the gas-phase dissociative ionization e⁻ + MoEtCl3 → MoCl3⁺ + C2H5 + 2 e⁻ by CCSD(T)//ωB97X-D3(BJ) (remark: not checked against measurements) → thermochemical threshold energy at 0 K 11.19 eV
surface-bound SiH2 on (210)-oriented HfSi (silicon termination, axial lengths b < c < a) by r2SCAN+rVV10//rev-vdW-DF2 (remark: the same calculation in rev-vdW-DF2 missed its lab check) → formation energy (against SiH4(g) and H2(g)) -0.74 eV